a shorted capacitor of polar (Pca21) Hf0.5Zr0.5O2 (001) between Mo(110) electrodes, 8 cation planes thick, ordered alloy, bcc Mo strained to fit the film, abrupt single-domain model, polarization counted from cubic fluorite, with Al in place of all the outermost cations and 1/2 O removed for each outermost cation at its top interface, polarized away from the top interface, at the interface that the polarization points toward | r²SCAN+rVV10 (remark: not checked against measurements; the film reconstructed here) | film–electrode spacing, measured from the outermost cations to the first electrode plane: 2.59 Å | vertical buckling in the electrode's terminating layer at the interface: 0.39 Å | total Bader charge in the interface-side half of the electrode slab: 0.71 e/nm² | ⟨q_Bader⟩ of the film's outermost O atoms: -1.26 e | maximum O–cation rumpling at the film's termination (positive for O outward): 1.26 Å
shorted FeCAP made of (001)-oriented Pca21 HfO₂ and Au(111) electrodes, 8 cation planes thick, fcc Au strained to fit the film, abrupt single-domain model, polarization counted from cubic fluorite, at the interface that the polarization points away from | r²SCAN+rVV10 (remark: not checked against measurements; an electrode reconstructed; the film reconstructed here) | film–electrode spacing, measured from the outermost cations to the first electrode plane: 3.30 Å | vertical buckling in the electrode's terminating layer at the interface: 0.29 Å | total Bader charge in the interface-side half of the electrode slab: 1.78 e/nm² | ⟨q_Bader⟩ of the film's outermost O atoms: -1.21 e | maximum O–cation rumpling at the film's termination (positive for O outward): 1.26 Å
(0001)-oriented wurtzite AlN between short-circuited (110)-oriented MoSi₂ electrodes, 8 cation planes thick, tetragonal MoSi2 strained to fit the film, abrupt single-domain model, at the interface that the polarization points away from | r²SCAN+rVV10 (remark: not checked against measurements; an electrode reconstructed) | film–electrode spacing, measured from the outermost cations to the first electrode plane: 2.74 Å | vertical buckling in the electrode's terminating layer at the interface: 1.41 Å | total Bader charge in the interface-side half of the electrode slab: 5.36 e/nm² | ⟨q_Bader⟩ of the film's outermost N atoms: -2.29 e | maximum N–cation rumpling at the film's termination (positive for N outward): 0.70 Å
shorted FeCAP made of (001)-oriented Pca21 Hf₀.₅Zr₀.₅O₂ and W(110) electrodes, 8 cation planes thick, ordered alloy, bcc W strained to fit the film, abrupt single-domain model, polarization counted from cubic fluorite, with 1/2 O removed and 1/2 N added for each outermost cation at its top interface, polarized toward the top interface, at the interface that the polarization points away from | r²SCAN+rVV10 (remark: not checked against measurements) | film–electrode spacing, measured from the outermost cations to the first electrode plane: 2.78 Å | vertical buckling in the electrode's terminating layer at the interface: 0.24 Å | total Bader charge in the interface-side half of the electrode slab: 3.11 e/nm² | ⟨q_Bader⟩ of the film's outermost O atoms: -1.26 e | maximum O–cation rumpling at the film's termination (positive for O outward): 1.47 Å
a shorted capacitor of tetragonal (P4mm) PbTiO3 (001) between Pt(001) electrodes, 17 cation planes thick, ending in PbO, fcc Pt strained to fit the film, abrupt single-domain model, with Sr in place of all the outermost cations at its top interface, polarized toward the top interface, at the interface that the polarization points toward | r²SCAN+rVV10 (remark: not checked against measurements) | film–electrode spacing, measured from the outermost cations to the first electrode plane: 2.89 Å | vertical buckling in the electrode's terminating layer at the interface: 0.13 Å | total Bader charge in the interface-side half of the electrode slab: -2.77 e/nm² | ⟨q_Bader⟩ of the film's outermost O atoms: -1.24 e | maximum O–cation rumpling at the film's termination (positive for O outward): -0.26 Å
a shorted capacitor of wurtzite Al0.67Sc0.33N (0001) between Ta-ended TaC(111) electrodes, 8 cation planes thick, ordered alloy with zigzag chains of the rarer cation, rock-salt TaC strained to fit the film, abrupt single-domain model, at the interface that the polarization points toward | r²SCAN+rVV10 (remark: not checked against measurements) | film–electrode spacing, measured from the outermost cations to the first electrode plane: 2.20 Å | vertical buckling in the electrode's terminating layer at the interface: 0.02 Å | total Bader charge in the interface-side half of the electrode slab: 1.58 e/nm² | ⟨q_Bader⟩ of the film's outermost N atoms: -2.23 e | maximum N–cation rumpling at the film's termination (positive for N outward): -0.39 Å
shorted SrRuO₃(001)/PbTiO₃(001)/SrRuO₃(001) MFM stack (tetragonal P4mm ferroelectric, SrO electrode termination), 17 cation planes thick, ending in TiO2, cubic perovskite SrRuO3 strained to fit the film, abrupt single-domain model, with Al in place of all the outermost cations at its top interface, polarized toward the top interface, reached by spontaneous reversal from the opposite polarity, at the interface that the polarization points away from | r²SCAN+rVV10 (remark: not checked against measurements; the film reconstructed here) | film–electrode spacing, measured from the outermost cations to the first electrode plane: 2.13 Å | vertical buckling in the electrode's terminating layer at the interface: 0.33 Å | total Bader charge in the interface-side half of the electrode slab: 3.42 e/nm² | ⟨q_Bader⟩ of the film's outermost O atoms: -1.29 e | maximum O–cation rumpling at the film's termination (positive for O outward): 0.31 Å
a shorted capacitor of polar (Pca21) Hf0.5Zr0.5O2 (001) between LaO-ended LaNiO3(001) electrodes, 8 cation planes thick, ordered alloy, cubic perovskite LaNiO3 strained to fit the film, abrupt single-domain model, polarization counted from cubic fluorite, at the interface that the polarization points away from | r²SCAN+rVV10 (remark: not checked against measurements; the electrode is strained by up to 6.2%; an electrode reconstructed) | film–electrode spacing, measured from the outermost cations to the first electrode plane: 2.73 Å | vertical buckling in the electrode's terminating layer at the interface: 0.98 Å | total Bader charge in the interface-side half of the electrode slab: 2.31 e/nm² | ⟨q_Bader⟩ of the film's outermost O atoms: -1.32 e | maximum O–cation rumpling at the film's termination (positive for O outward): 1.20 Å
shorted FeCAP made of (001)-oriented Pca21 ZrO₂ and W(110) electrodes, 4 cation planes thick, bcc W strained to fit the film, abrupt single-domain model, polarization counted from cubic fluorite, at the interface that the polarization points toward | r²SCAN+rVV10 (remark: not checked against measurements) | film–electrode spacing, measured from the outermost cations to the first electrode plane: 2.55 Å | vertical buckling in the electrode's terminating layer at the interface: 0.33 Å | total Bader charge in the interface-side half of the electrode slab: -0.04 e/nm² | ⟨q_Bader⟩ of the film's outermost O atoms: -1.26 e | maximum O–cation rumpling at the film's termination (positive for O outward): 0.94 Å
a shorted capacitor of tetragonal (P4mm) BaTiO3 (001) between RuO2-ended SrRuO3(001) electrodes, 17 cation planes thick, ending in BaO, cubic perovskite SrRuO3 strained to fit the film, abrupt single-domain model, with La in place of all the outermost cations at its top interface, polarized away from the top interface, at the interface that the polarization points away from | r²SCAN+rVV10 (remark: not checked against measurements) | film–electrode spacing, measured from the outermost cations to the first electrode plane: 1.77 Å | vertical buckling in the electrode's terminating layer at the interface: 0.20 Å | total Bader charge in the interface-side half of the electrode slab: -3.67 e/nm² | ⟨q_Bader⟩ of the film's outermost O atoms: -1.21 e | maximum O–cation rumpling at the film's termination (positive for O outward): -0.09 Å
polar o-phase (Pca21) Hf₀.₅Zr₀.₅O₂ (111) layer between two grounded Rh (111) contacts, 8 cation planes thick, ordered alloy, fcc Rh strained to fit the film, abrupt single-domain model, polarization counted from cubic fluorite, at the interface that the polarization points away from | r²SCAN+rVV10 (remark: not checked against measurements) | film–electrode spacing, measured from the outermost cations to the first electrode plane: 2.87 Å | vertical buckling in the electrode's terminating layer at the interface: 0.13 Å | total Bader charge in the interface-side half of the electrode slab: 0.93 e/nm² | ⟨q_Bader⟩ of the film's outermost O atoms: -1.23 e | maximum O–cation rumpling at the film's termination (positive for O outward): 0.98 Å
polar o-phase (Pca21) HfO₂ (111) layer between two grounded Rh (111) contacts, 6 cation planes thick, fcc Rh strained to fit the film, abrupt single-domain model, polarization counted from cubic fluorite, at the interface that the polarization points toward | r²SCAN+rVV10 (remark: not checked against measurements) | film–electrode spacing, measured from the outermost cations to the first electrode plane: 2.73 Å | vertical buckling in the electrode's terminating layer at the interface: 0.19 Å | total Bader charge in the interface-side half of the electrode slab: -1.18 e/nm² | ⟨q_Bader⟩ of the film's outermost O atoms: -1.25 e | maximum O–cation rumpling at the film's termination (positive for O outward): 0.77 Å
a shorted capacitor of wurtzite AlN (0001) between Al-ended NiAl(001) electrodes, 8 cation planes thick, CsCl-type NiAl strained to fit the film, abrupt single-domain model, at the interface that the polarization points away from | r²SCAN+rVV10 (remark: not checked against measurements; the electrode is strained by up to 6.0%) | film–electrode spacing, measured from the outermost cations to the first electrode plane: 2.55 Å | vertical buckling in the electrode's terminating layer at the interface: 0.24 Å | total Bader charge in the interface-side half of the electrode slab: 7.21 e/nm² | ⟨q_Bader⟩ of the film's outermost N atoms: -2.41 e | maximum N–cation rumpling at the film's termination (positive for N outward): 0.74 Å
short-circuited Zr/wz-Al₀.₇₅Sc₀.₂₅N/Zr heterostructure with all layers (0001)-oriented, 8 cation planes thick, ordered alloy with zigzag chains of the rarer cation, hcp Zr strained to fit the film, single domain, at the interface that the polarization points toward | r²SCAN+rVV10 (remark: not checked against measurements; an interface reacted) | film–electrode spacing, measured from the outermost cations to the first electrode plane: 2.45 Å | vertical buckling in the electrode's terminating layer at the interface: 0.30 Å | total Bader charge in the interface-side half of the electrode slab: 2.12 e/nm² | ⟨q_Bader⟩ of the film's outermost N atoms: -2.29 e | maximum N–cation rumpling at the film's termination (positive for N outward): -0.34 Å
Al(001)/P4mm-BaTiO₃(001)/Al(001) junction in short circuit, 17 cation planes thick, ending in TiO2, fcc Al strained to fit the film, abrupt single-domain model, at the interface that the polarization points away from | r²SCAN+rVV10 (remark: not checked against measurements) | film–electrode spacing, measured from the outermost cations to the first electrode plane: 2.11 Å | vertical buckling in the electrode's terminating layer at the interface: 0.00 Å | total Bader charge in the interface-side half of the electrode slab: 6.35 e/nm² | ⟨q_Bader⟩ of the film's outermost O atoms: -1.47 e | maximum O–cation rumpling at the film's termination (positive for O outward): 0.24 Å
polar o-phase (Pca21) Hf₀.₅Zr₀.₅O₂ (001) layer between two grounded Cu (001) contacts, 8 cation planes thick, ordered alloy, fcc Cu strained to fit the film, abrupt single-domain model, polarization counted from cubic fluorite, at the interface that the polarization points away from | r²SCAN+rVV10 (remark: not checked against measurements) | film–electrode spacing, measured from the outermost cations to the first electrode plane: 2.74 Å | vertical buckling in the electrode's terminating layer at the interface: 0.02 Å | total Bader charge in the interface-side half of the electrode slab: 2.32 e/nm² | ⟨q_Bader⟩ of the film's outermost O atoms: -1.24 e | maximum O–cation rumpling at the film's termination (positive for O outward): 1.26 Å
a shorted capacitor of polar (Pca21) ZrO2 (001) between NiO2-ended LaNiO3(001) electrodes, 8 cation planes thick, cubic perovskite LaNiO3 strained to fit the film, abrupt single-domain model, polarization counted from cubic fluorite, at the interface that the polarization points away from | r²SCAN+rVV10 (remark: not checked against measurements; the electrode is strained by up to 5.7%; an electrode reconstructed) | film–electrode spacing, measured from the outermost cations to the first electrode plane: 2.57 Å | vertical buckling in the electrode's terminating layer at the interface: 0.99 Å | total Bader charge in the interface-side half of the electrode slab: -1.16 e/nm² | ⟨q_Bader⟩ of the film's outermost O atoms: -1.05 e | maximum O–cation rumpling at the film's termination (positive for O outward): 0.91 Å
Cr(001)/P4mm-BaTiO₃(001)/Cr(001) junction in short circuit, 16 cation planes thick, ending in TiO2 below and BaO above, bcc Cr strained to fit the film, single domain, polarized away from the top interface, at the interface that the polarization points away from | r²SCAN+rVV10 (remark: not checked against measurements; an interface reacted) | film–electrode spacing, measured from the outermost cations to the first electrode plane: 2.56 Å | vertical buckling in the electrode's terminating layer at the interface: 0.40 Å | total Bader charge in the interface-side half of the electrode slab: 2.01 e/nm² | ⟨q_Bader⟩ of the film's outermost O atoms: -1.25 e | maximum O–cation rumpling at the film's termination (positive for O outward): 0.61 Å
short-circuited ZrN(111)/Al₀.₇₅Sc₀.₂₅N(0001)/ZrN(111) capacitor with a wurtzite film and N-terminated electrodes, 8 cation planes thick, ordered alloy with zigzag chains of the rarer cation, rock-salt ZrN strained to fit the film, single domain, at the interface that the polarization points toward | r²SCAN+rVV10 (remark: not checked against measurements; an electrode reconstructed; an interface reacted) | film–electrode spacing, measured from the outermost cations to the first electrode plane: 1.98 Å | vertical buckling in the electrode's terminating layer at the interface: 0.09 Å | total Bader charge in the interface-side half of the electrode slab: -4.86 e/nm² | ⟨q_Bader⟩ of the film's outermost N atoms: -2.25 e | maximum N–cation rumpling at the film's termination (positive for N outward): -0.49 Å
short-circuited MoN(0001)/Hf₀.₅Zr₀.₅O₂(111)/MoN(0001) capacitor with a polar Pca2_1 film and Mo-terminated electrodes, 6 cation planes thick, ordered alloy, NiAs-type MoN strained to fit the film, abrupt single-domain model, polarization counted from cubic fluorite, at the interface that the polarization points away from | r²SCAN+rVV10 (remark: not checked against measurements; the electrode is strained by up to 5.4%) | film–electrode spacing, measured from the outermost cations to the first electrode plane: 2.84 Å | vertical buckling in the electrode's terminating layer at the interface: 0.23 Å | total Bader charge in the interface-side half of the electrode slab: 2.14 e/nm² | ⟨q_Bader⟩ of the film's outermost O atoms: -1.28 e | maximum O–cation rumpling at the film's termination (positive for O outward): 1.18 Å
a shorted capacitor of wurtzite AlN (0001) between Cu(110) electrodes, 8 cation planes thick, fcc Cu strained to fit the film, abrupt single-domain model, at the interface that the polarization points away from | r²SCAN+rVV10 (remark: not checked against measurements) | film–electrode spacing, measured from the outermost cations to the first electrode plane: 2.33 Å | vertical buckling in the electrode's terminating layer at the interface: 0.25 Å | total Bader charge in the interface-side half of the electrode slab: 3.19 e/nm² | ⟨q_Bader⟩ of the film's outermost N atoms: -2.13 e | maximum N–cation rumpling at the film's termination (positive for N outward): 0.62 Å
shorted SrMoO₃(001)/BaTiO₃(001)/SrMoO₃(001) MFM stack (tetragonal P4mm ferroelectric, SrO electrode termination), 17 cation planes thick, ending in TiO2, cubic perovskite SrMoO3 strained to fit the film, abrupt single-domain model, at the interface that the polarization points away from | r²SCAN+rVV10 (remark: not checked against measurements) | film–electrode spacing, measured from the outermost cations to the first electrode plane: 1.94 Å | vertical buckling in the electrode's terminating layer at the interface: 0.14 Å | total Bader charge in the interface-side half of the electrode slab: 2.07 e/nm² | ⟨q_Bader⟩ of the film's outermost O atoms: -1.32 e | maximum O–cation rumpling at the film's termination (positive for O outward): 0.12 Å
short-circuited TiC(111)/AlN(0001)/TiC(111) capacitor with a wurtzite film and C-terminated electrodes, 8 cation planes thick, rock-salt TiC strained to fit the film, abrupt single-domain model, at the interface that the polarization points away from | r²SCAN+rVV10 (remark: not checked against measurements) | film–electrode spacing, measured from the outermost cations to the first electrode plane: 2.02 Å | vertical buckling in the electrode's terminating layer at the interface: 0.00 Å | total Bader charge in the interface-side half of the electrode slab: 3.95 e/nm² | ⟨q_Bader⟩ of the film's outermost N atoms: -2.04 e | maximum N–cation rumpling at the film's termination (positive for N outward): 0.60 Å
a shorted capacitor of polar (Pca21) Hf0.5Zr0.5O2 (001) between Ag(111) electrodes, 8 cation planes thick, ordered alloy, fcc Ag strained to fit the film, abrupt single-domain model, polarization counted from cubic fluorite, at the interface that the polarization points away from | r²SCAN+rVV10 (remark: not checked against measurements) | film–electrode spacing, measured from the outermost cations to the first electrode plane: 3.24 Å | vertical buckling in the electrode's terminating layer at the interface: 0.20 Å | total Bader charge in the interface-side half of the electrode slab: 2.35 e/nm² | ⟨q_Bader⟩ of the film's outermost O atoms: -1.22 e | maximum O–cation rumpling at the film's termination (positive for O outward): 1.78 Å